First-principles data

[r²SCAN] spinel Sc2MnSe4, 300 K: frequency below which heat is carried in 100 nm grains (50%) = 50 cm-1, frequency below which heat is carried in 100 nm grains (90%) = 150 cm-1
[r²SCAN] Y2CuGe4O12 [P-1], at 600 K: frequency below which heat is carried in 100 nm grains (50%) = 67 cm-1, frequency below which heat is carried in 100 nm grains (90%) = 271 cm-1
[r2SCAN+U] V2NiO6 [C2/m, no. 12], 300 K: frequency below which heat is carried in 100 nm grains (50%) = 106 cm-1, frequency below which heat is carried in 100 nm grains (90%) = 580 cm-1
[r2SCAN+rVV10] Mo3WSe4S4 [P3m1, no. 156], 600 K: frequency below which heat is carried in 100 nm grains (50%) = 103 cm-1, frequency below which heat is carried in 100 nm grains (90%) = 164 cm-1
[r2SCAN+U] Ca5FeSi6O18 [P-1], at 600 K: frequency below which heat is carried in 100 nm grains (50%) = 74 cm-1, frequency below which heat is carried in 100 nm grains (90%) = 525 cm-1
[r2SCAN+rVV10] SiSe2 [P21/c], at 600 K: frequency below which heat is carried in 100 nm grains (50%) = 40 cm-1, frequency below which heat is carried in 100 nm grains (90%) = 163 cm-1
[r2SCAN+U] Cr2NiBaO8 [R-3, no. 148], 600 K: frequency below which heat is carried in 100 nm grains (50%) = 57 cm-1, frequency below which heat is carried in 100 nm grains (90%) = 223 cm-1
[r²SCAN] Mg5CuO6 [C2/m, no. 12], 300 K: frequency below which heat is carried in 100 nm grains (50%) = 143 cm-1, frequency below which heat is carried in 100 nm grains (90%) = 395 cm-1
[r²SCAN] MnRh2Te2Se2 [C2/m], at 600 K: frequency below which heat is carried in 100 nm grains (50%) = 58 cm-1, frequency below which heat is carried in 100 nm grains (90%) = 114 cm-1
[r²SCAN] GaAlF6 [R-3], at 600 K: frequency below which heat is carried in 100 nm grains (50%) = 110 cm-1, frequency below which heat is carried in 100 nm grains (90%) = 338 cm-1
[r²SCAN] MnKP [P4/nmm, no. 129], 300 K: frequency below which heat is carried in 100 nm grains (50%) = 76 cm-1, frequency below which heat is carried in 100 nm grains (90%) = 138 cm-1
[r2SCAN+U] SrMnB2O6 [R-3, no. 148], 300 K: frequency below which heat is carried in 100 nm grains (50%) = 100 cm-1, frequency below which heat is carried in 100 nm grains (90%) = 327 cm-1
[r²SCAN] ZrSc2MnS6 [R3, no. 146], 300 K: frequency below which heat is carried in 100 nm grains (50%) = 64 cm-1, frequency below which heat is carried in 100 nm grains (90%) = 171 cm-1
[r²SCAN] Mg2CdS3 [Fdd2], at 300 K: frequency below which heat is carried in 100 nm grains (50%) = 47 cm-1, frequency below which heat is carried in 100 nm grains (90%) = 163 cm-1
[r²SCAN] cubic BaSi2, 300 K: frequency below which heat is carried in 100 nm grains (50%) = 56 cm-1, frequency below which heat is carried in 100 nm grains (90%) = 196 cm-1
[r²SCAN] GaBaF5 [P2_12_12_1, no. 19], 300 K: frequency below which heat is carried in 100 nm grains (50%) = 47 cm-1, frequency below which heat is carried in 100 nm grains (90%) = 144 cm-1